* Er$_{2}$Si$_{2}$O$_{7}$ (erbium disilicate) in C2/m, #12: r²SCAN NN Si–O separation 1.62 angstrom, NN Er–O separation 2.22 angstrom
* zinc manganese aluminum selenide ZnMnAl$_{4}$Se$_{8}$ in P$\bar{4}$, #81: r2SCAN+rVV10 NN Al–Se separation 2.40 angstrom, NN Zn–Se separation 2.47 angstrom, NN Mn–Se separation 2.52 angstrom
* barium cadmium rhenium oxide Ba$_{2}$CdReO$_{6}$ in Fm$\bar{3}$m, #225: r²SCAN NN Re–O separation 1.92 angstrom, NN Cd–O separation 2.25 angstrom, NN Ba–O separation 2.95 angstrom
* LaFeGe$_{2}$O$_{7}$ in P2$_{1}$/c, #14: r2SCAN+U NN Ge–O separation 1.71 angstrom, NN Fe–O separation 1.90 angstrom, NN La–O separation 2.39 angstrom
* WC-type VN in P-6m2: r²SCAN NN V–N separation 2.05 angstrom
* silver mercury indium sulfide AgHg$_{2}$InS$_{4}$ in I$\bar{4}$2m, #121: r2SCAN+rVV10 NN In–S separation 2.47 angstrom, NN Ag–S separation 2.53 angstrom, NN Hg–S separation 2.56 angstrom
* HfGeTe in P4/nmm, #129: r2SCAN+rVV10 nearest-neighbour Ge–Ge distance 2.63 angstrom, NN Hf–Ge separation 2.82 angstrom, NN Hf–Te separation 2.94 angstrom
* K2NiF4-type Rb$_{2}$MgF$_{4}$ in I4/mmm, #139: r²SCAN NN Mg–F separation 1.99 angstrom, NN Rb–F separation 2.85 angstrom